First-principles data

At the HSE06 level, TaRhPt (P63/mmc) shows a ΔHf of -0.76 eV per atom.